| compound | space group | system | method | remark | result |
|---|---|---|---|---|---|
| CH3Cl adsorbate on Mo(321) | - | - | rev-vdW-DF2 | - | zero-point energy change on adsorption 0.01 eV; net Bader charge on the adsorbate -0.10 e; work function change on adsorption (one adsorbate per 1.11 nm²) -0.67 eV; highest harmonic wavenumber of the adsorbate 3105 cm-1 |
| GaN | - | point defect F_N, charge +1, spin 1/2, about Cs symmetry, nucleus: N with 4 Ga at 1.94 to 1.95 Å, 1.95 Å from the atom with the most spin | HSE06 | this charge is never the stable one | isotropic ¹⁴N hyperfine coupling a 31.6 MHz; axial ¹⁴N hyperfine coupling b (A∥ = a + 2b) 3.23 MHz; quadrupole coupling eQVzz/h of ¹⁴N -0.13 MHz; field-gradient asymmetry η 0.66; net spin on the atom (in its Voronoi cell) 0.072 electrons; net s spin on the atom (in its PAW sphere) 0.011 electrons |
| MoP | P-6m2 | free-standing 0.96 nm diameter [0001] nanowire, 16 atoms per repeat, as Mo8P8 | RPBE on rescaled r2SCAN geometries | functionals differ widely on its moments | density of states at the Fermi level 0.776 states/(eV atom) |
| w-AlN(0001) capacitor (W(111) electrodes, shorted, V = 0) | - | 8 cation planes thick, bcc W strained to fit the film, abrupt single-domain model, planes counted from the interface that the polarization points away from | r2SCAN+rVV10 | not checked against measurements | out-of-plane polar cation-anion offset in cation plane 7 0.58 Å; out-of-plane polar cation-anion offset in cation plane 8 0.63 Å |
| the gas-phase dissociative electron attachment e⁻ + HfCp(NH2)2 → Hf(NH2)2 + Cp⁻ | - | - | B2GP-PLYP-D3(BJ)//ωB97X-D3(BJ) | not checked against measurements; the spin-orbit correction may lower a closed shell slightly too much | thermochemical threshold energy at 0 K 2.57 eV |
| gas-phase dissociative ionization e⁻ + In(tBu)3 → In(tBu)2⁺ + tBu + 2 e⁻ | - | - | ωB97M-V//ωB97X-D3(BJ) | not checked against measurements | thermochemical threshold energy at 0 K 7.64 eV |
| gaseous CoHCpCl(CO) | - | - | ωB97X-D3(BJ) | a species has a lower, rearranged form | dipole moment 5.25 D |
| Ru(Me-amd)(CO) adsorbed on Ru(10-15) | - | Me-amd: N,N'-dimethylacetamidinate | rev-vdW-DF2 | - | shortest bond from adsorbate Ru to surface Ru 2.45 Å; shortest bond from adsorbate N to surface Ru 2.10 Å; shortest bond from adsorbate C to surface Ru 2.07 Å; Ru-N bond length within the adsorbate 2.17 Å; longest C-N bond length within the adsorbate 1.48 Å; C-C bond length within the adsorbate 1.50 Å |